At the GGA-PBE level, a neutral Cuᵢ center in silicon(IV) oxide (Pna2₁) (24-atom supercell, Si-rich conditions) shows a defect formation energy of 4.0 eV.